Computed values

[r2SCAN with HSE06 band edges] molybdenum/zinc sulfide (001) Schottky contact (remark: this method failed a lab check: a barrier's change between two contacts on one III–V crystal; this method failed a lab check: a barrier's change between two nitrides or other such compounds on Si or Ge): Schottky barrier to the conduction band = 1.14 eV, Schottky barrier to the valence band = 2.22 eV